HSE06 run on monoclinic HfO2, hydrogen–titanium defect pair (H_i–Ti_Hf), spin magnetic moments of 1 and 0 μB in charge states 0 and -1, respectively, metastable in charge state 0 (remark: one charge is never the lowest (negative U)) finished: offset ΔQ of the potential energy curve minima for charge states 0 and -1 = 4.81 amu^½ Å, max. atomic displacement, 0/-1 = 1.10 Å
RPBE-D3//r²SCAN+rVV10 run on Sn(NMe2)4 adsorbed on Si(111), with one Cl on each top Si atom, associative (non-dissociative) adsorption at 0.87 nm⁻² (remark: not checked against measurements) finished: binding energy to the surface (negative if bound) = -0.55 eV
r²SCAN+rVV10 run on vitreous SnO2, reaction Sn-O + H2 → Sn-H + H-O of one molecule with one Sn-O bond, single 2.05 Å bond picked for low TS energy, attacked Sn 5-fold coordinated by O, leaving O 3-fold coordinated by Sn with its other bonds at 102° and 131° to this one (remark: not checked against measurements; a learned potential made the glass; other bonds change too; the search is unsure in glasses with a metal) finished: encounter complex energy relative to the infinitely separated molecule and glass = 0.35 eV
HSE06 run on baddeleyite (ZrO2), silver at the zirconium position (Ag_Zr), μ_tot(q = -1) = 0 μB, μ_tot(q = -2) = 1 μB (remark: the host also self-traps holes; such values missed their lab check) finished: PL FWHM (0 K, hole capture, initial charge -2) = 0.49 eV
RPBE on rescaled r²SCAN geometries run on Mo (Im-3m), cleavage through a sheet of Se on Mo sites in the (100) plane, 2.52 Se per nm² or 1 per 4 primitive cells of the plane, neutral cell, cut between atomic planes 1.58 Å apart (remark: not checked against measurements; may be of another magnetic state) finished: relaxed work of separation W_sep (both surfaces combined) = 4.80 J/m2
r2SCAN run on additional C atom in a-W64B20N16, one periodic cell, energetically preferred site, d(W) = 2.12, 2.12, 2.13, 2.13, 2.21, 2.21 Å, ZPE-uncorrected (remark: not checked against measurements; a cell of the glass isn't fully settled; a learned potential made the glass) finished: solution energy per atom at the lowest-energy site, referenced to diamond = -0.27 eV
r²SCAN+rVV10 run on non-polar orthorhombic (Pbcn) HfO2 with Pr on 6.25% of the cation sites and compensating vacancies on 1.56% of the O sites, stress-free, one quasi-random Hf30Pr2O63 cell finished: cell volume per cation = 36.53 Å³
r²SCAN+rVV10 run on H/β-Si3N4(0001) (reconstructed, no other adsorbates, H coverage 12.0 nm⁻²), cell area 1.50 nm² (remark: a rebuilt layer, which a real surface needn't reach) finished: total number of ruptured back bonds in the cell = 9
HSE06 ΔSCF on r²SCAN+rVV10 geometries run on OH-terminated amorphous SiO2 (4.1 OH nm⁻²), O atom (in C2H5OSi; bonded to C and Si) of the adsorbed product of the step O-H* + (O)2Si(OEt)2* → (O)3Si(OEt)* + EtOH (earlier: Si(OEt)4 binds at O-H and loses OEt as EtOH, then the grafted group loses OEt as EtOH to another O-H), coverage 0.69 × 10¹⁴ cm⁻² (remark: its lab check passed, but had no case like this; one small patch, and a learned potential made the glass; the surface is metastable, as it has a lower form; the product may have lower forms) finished: BE(O 1s) relative to E_vac of the surface prior to adsorption (single-line experimental calibration) = 537.81 eV, XPS chemical shift of O 1s from the substrate component = -0.36 eV
r2SCAN run on amorphous indium zinc oxide with an atomic In:Zn ratio of 2:1, In atom (bonded to 6 O; 3.74 Å from the defect) at two interstitial H from a split H2 (charge 0; as one H on metal and a hydroxyl; the metals nearest to either H are Zn at 1.6 Å, Zn at 2.4 Å, In at 2.5 Å, Zn at 2.6 Å and In at 2.7 Å) (remark: such values missed their lab check, which had only other elements; a learned potential made the glass) finished: ¹¹⁵In C_Q = 148 MHz, quadrupolar asymmetry = 0.86
rev-vdW-DF2 run on H2O* → OH* + H* on O-precovered, Si-terminated tetragonal WSi2(112) (14.5 O/nm²), A = 1.24 nm² (remark: this method missed its lab check on clean surfaces' barriers; the surface itself rearranges; the layer rearranges into a higher form than its reference, and a lower one may exist; the layer has a lower arrangement that the search missed; may include a further rebuilding of the surface; only an estimate, as no saddle converged) finished: reaction barrier measured from the adsorbed reactant = 1.44 eV
HSE06 on r²SCAN geometries run on InAlP2 (P-4m2) with Cd on 6.25% of the In sites (6.8×10²⁰ cm⁻³), ordered alloy, periodic array of neutral dopants, at the undoped r2SCAN lattice, no spin-orbit coupling (remark: this method missed its lab check) finished: optical effective mass along c of the undoped host in the rigid-band approximation at the same hole concentration = 0.710 m_e, optical (conductivity) effective mass of holes normal to the c axis (undoped host, RBA, same carrier density) = 0.606 m_e